Crystal, Symmetry, System, Theory, Remark, Result
amorphous In-Ga-Zn-O (In:Ga:Zn = 2:1:1), -, "O atom (bonded to 2 Ga and 1 Zn; 2.99 Å from the defect) at interstitial H (charge -1; as H on metal; nearest metals Zn at 1.7 Å, Zn at 1.7 Å, In at 2.5 Å, Ga at 3.0 Å and Zn at 3.2 Å)", r2SCAN meta-GGA, such values missed their lab check; a learned potential made the glass; usually not the lowest form at this charge, ¹⁷O quadrupolar coupling constant C_Q 5.02 MHz; quadrupole asymmetry parameter η 0.63
amorphous HfO2 surface with an F coverage of 6.7 nm⁻², -, "reaction Hf(PMe3)* + PMe3(g) → Hf(PMe3)2* at a top Hf atom (originally bonded to 5 F and 1 O), surface unit cell of 1.19 nm²", HSE06-D3(BJ)//r2SCAN+rVV10, "not checked against measurements; a state may be metastable; crowded by its periodic images; one patch of a glass that a learned potential made; the surface is metastable, as it has a lower form", reaction energy of the ligand uptake step -0.53 eV
cubic silicon (Si), No. 227, "(111)[11-2] shear superimposed on a constant hydrostatic tensile stress of 2 GPa, other stress components relaxed, stress and strain relative to the hydrostatic state", r2SCAN meta-GGA, not checked against measurements, ideal shear strength (ISS) taken as the first peak in true stress 9.60 GPa; shear strain (engineering) at peak stress 38.5 %
orthorhombic nickel monosilicide (NiSi), No. 62, "free-standing [001] nanowire (d = 0.47 nm), wire stoichiometry Ni4Si4, 8 atoms in the 1D unit cell", r2SCAN meta-GGA, -, fractional coordination loss 1 − ⟨Z⟩/Z_bulk of the ideal cut (neighbors within 2.72 Å) 50 %; share of atoms with fewer nearest neighbours than in the bulk (ideal cut) 100 %
ferroelectric orthorhombic (Pca2_1) HfO2(111) sandwiched between short-circuited Al(111) electrodes, -, "6 cation monolayers, single-domain state, abrupt contacts to face-centred cubic Al strained onto the film, P defined relative to centrosymmetric cubic fluorite", PBEsol with a finer k-mesh on r2SCAN+rVV10 geometries, the same calculation in HSE06 missed its lab check, electron Schottky barrier height with polarization pointing away from the interface 1.06 eV; electron Schottky barrier height with polarization pointing toward the interface 1.22 eV; hole Schottky barrier height with polarization pointing away from the interface 3.31 eV; φBp at the interface where P points from the film into the electrode 3.16 eV
gaseous ZnPh2, -, -, PBE0-D3(BJ), -, electric dipole moment 0.00 D; HOMO level -7.22 eV; calculated H-L gap 6.44 eV; zero-point energy (ZPE) 474.9 kJ mol⁻¹; absolute entropy at 298 K (standard state) 440 J/(mol K); harmonic frequency of the mode with the highest IR intensity 722 cm⁻¹
"cyclo[CH(CH3)CH2CH2CH2CH2](ads) on Al3Sc(111), Al/Sc-terminated", -, -, r2SCAN+rVV10//rev-vdW-DF2, the same calculation in rev-vdW-DF2 missed its lab check, binding energy to the surface (negative if bound) -0.53 eV; formation energy relative to CH4(g) and H2(g) 4.02 eV
hexagonal silicon carbide (SiC), No. 186, "S_C at a 90° C-core Shockley partial on the (0001) basal plane, 4H polytype, Burgers vector 1/3⟨1-100⟩, line along ⟨11-20⟩, glide plane (0001), core structure: glide set, with the double-period reconstruction, one defect per 12.3 Å of line", HSE06 on r2SCAN geometries, "the same calculation in r2SCAN missed its lab check in Si; the clean core has a lower form, which was corrected for", "defect–dislocation binding energy at EF = EV + 0.49 eV, positive for attraction 0.97 eV; defect–dislocation binding energy at EF = EV + 2.91 eV, positive for attraction 3.23 eV"